[PET-OMat-S+D3(BJ) (machine-learned potential)] Cd4Se3Te (P3m1), +3% uniaxial strain along [0001], other dimensions held: total energy per atom referenced to zero strain = 6.318 meV atom⁻¹, tension-positive uniaxial stress = 2.213 GPa
[SevenNet-l3i5 (machine-learned potential)] YSc₂In₂N₅ (Imm2, orthorhombic), uniaxial strain ε = -0.5% along [100]: total energy per atom referenced to zero strain = 0.261 meV atom⁻¹, tension-positive uniaxial stress = -1.310 GPa
[PBEsol] Zn₂SeTe (R3m, rhombohedral), uniaxial strain ε = -2% along [0001]: total energy per atom referenced to zero strain = 2.886 meV atom⁻¹, tension-positive uniaxial stress = -1.758 GPa
[PET-MAD-S 1.6+D3(BJ) (machine-learned potential)] Mo₄SSe₇ (Pm, monoclinic), uniaxial strain ε = +1.2% along [100]: total energy per atom referenced to zero strain = 1.468 meV atom⁻¹, tension-positive uniaxial stress = 1.908 GPa
[r2SCAN] BaPbSn₂O₆ (P4/mmm, tetragonal), uniaxial strain ε = -0.8% along [110]: total energy per atom referenced to zero strain = 0.781 meV atom⁻¹, tension-positive uniaxial stress = -1.985 GPa
[PBEsol] GeSiO₄ (I-4, tetragonal), uniaxial strain ε = -1% along [001]: total energy per atom referenced to zero strain = 0.261 meV atom⁻¹, tension-positive uniaxial stress = -0.460 GPa
[Tersoff (force field)] SiGe (Cm, monoclinic), under biaxial strain of +0.8% in the (010) plane: total energy per atom referenced to zero strain = 1.593 meV atom⁻¹, half-trace of the in-plane stress tensor (compression negative) = 1.469 GPa
[PBEsol] ScInAl₂O₆ (P-3m1, trigonal), uniaxial strain ε = +2% along [11-20]: total energy per atom referenced to zero strain = 2.661 meV atom⁻¹, tension-positive uniaxial stress = 4.103 GPa